{"formula": "PtIrYGe2", "sg": "P4/nmm", "xc": "r²SCAN", "EFG V_zz (Y) [×10²¹ V/m²]": 2.41, "Y quadrupolar asymmetry parameter η_Q": 0.00}